Computed values

According to transition-state theory on rev-vdW-DF2//r2SCAN+rVV10, the reaction SiCl3* + H* → SiCl2* + HCl(g) (elimination from an adsorbed fragment; the group's Cl leaves with the other site's H, and its Si atom bonds to that site) at the two atoms of one dimer (Ge-SiCl3 and Ge-H) on H-terminated Ge(001)-(2×1) except at the reaction site (2.56 nm² cell) (remark: not checked against measurements) has a log10 of the rate constant of crossing the barrier in s⁻¹ (300 °C) of -6.7, a log10 of the rate constant of crossing the barrier in s⁻¹ (400 °C) of -3.6 and a log10 of the rate constant of crossing the barrier in s⁻¹ (500 °C) of -1.3.
According to transition-state theory on HSE06-D3(BJ)//r2SCAN+rVV10 with a ωB97M-V cluster correction, the etch step (*O)SiF3 + Cl(g) → *O• + SiClF3(g) (Cl• breaking the last Si-O back bond, from the Si side; once the site has reacted with 1 HF) on α-quartz SiO2(0001) slab with 9.7 F nm⁻² on the surface (1.44 nm² cell) (remark: r2SCAN+rVV10 missed its lab check on barriers; semilocal DFT tends to lower or remove radicals' barriers) has a log10 of the rate constant of crossing the barrier in s⁻¹ (from the adsorbed state, 25 °C) of -17.1 and a log10 of the rate constant of crossing the barrier in s⁻¹ (from the adsorbed state, 250 °C) of -4.6.
At the transition-state theory on RPBE//r2SCAN+rVV10 level, the etch step (*N)2SiF2 + HF(g) + H2O(g) → (*N)SiF3 + *NH + H2O(g) (HF breaking the Si-N back bond, with H2O as the proton's relay; once the site has reacted with 1 HF) on amorphous Si3N4 substrate covered with NH2 at 4.3 per nm² and NH at 4.3 per nm² (at the Si that starts bonded to F at 1.59, F at 1.60, N at 1.71 and N at 1.73 Å, whose 1.71 Å bond breaks, 1.16 nm² cell) (remark: r2SCAN+rVV10 missed its lab check on barriers; a proton is already shared or passed in the adsorbed state; its edge-sharing tetrahedra may be unusually reactive; one patch of a glass that a learned potential made; one site of one small amorphous model; the surface is metastable, as it has a lower form) shows a log10 of the rate constant of crossing the barrier in s⁻¹ (from the adsorbed state, 25 °C) of -9.6, a log10 of the rate constant of crossing the barrier in s⁻¹ (from the adsorbed state, 250 °C) of -0.1 and a log10 of the rate constant of crossing the barrier in s⁻¹ (from the adsorbed state, 600 °C) of 5.0.
According to transition-state theory on HSE06-D3(BJ)//r2SCAN+rVV10, the reaction SiHCl2* → SiHCl* + Cl* (decomposition of an adsorbed fragment; the group's Cl moves to a surface Si atom that is three or more bonds from its site, and its Si atom bonds to a surface Si atom that is two bonds from its site) at the two atoms of one dimer (Si-SiHCl2 and Si-H) on otherwise unpassivated Si(001)-(2×1) (2.36 nm² cell) (remark: r2SCAN+rVV10 missed its lab check on barriers; a state with two lone dangling bonds may have a lower, spin-polarized form; the reference surface relaxed to a lower form) has a log10 of the rate constant of crossing the barrier in s⁻¹ (400 °C) of 7.8, a log10 of the rate constant of crossing the barrier in s⁻¹ (600 °C) of 8.8, a log10 of the rate constant of crossing the barrier in s⁻¹ (800 °C) of 9.5 and a log10 of the rate constant of crossing the barrier in s⁻¹ (1000 °C) of 9.9.
At the transition-state theory on HSE06-D3(BJ)//r2SCAN+rVV10 level, the reaction SiH2Cl* → SiHCl* + H* (decomposition of an adsorbed fragment; the group's H moves to a surface Si atom that is three or more bonds from its site, and its Si atom bonds to a surface Ge atom that is two bonds from its site) at the two atoms of one dimer (Si-SiH2Cl and Si-Cl) on otherwise clean Si(001) 2×1 surface with one Ge atom in the nearest equivalent outermost-layer site not bonded to the site (2.36 nm² cell) (remark: r2SCAN+rVV10 missed its lab check on barriers; a bare dimer is flat rather than buckled in some state; a spin crossing wasn't calculated; a structure isn't fully relaxed; the reference surface relaxed to a lower form) shows a log10 of the rate constant of crossing the barrier in s⁻¹ (400 °C) of 5.0, a log10 of the rate constant of crossing the barrier in s⁻¹ (600 °C) of 6.8, a log10 of the rate constant of crossing the barrier in s⁻¹ (800 °C) of 8.0 and a log10 of the rate constant of crossing the barrier in s⁻¹ (1000 °C) of 8.8.